formula; symmetry; case; functional; remark; mean Fermi velocity [10⁵ m/s]
AuAgIn2; P3m1; at 4 GPa; GGA-PBEsol; doubtful; 9.706
Ga1 Sn3; #221; in the Cu₃Ga lattice; LDA; doubtful; 14.25
Al1 Ga2; #139; in the InGa₂ lattice; GGA-PBEsol; doubtful; 11.28
hcp Ni; -; -; LDA; doubtful; 2.011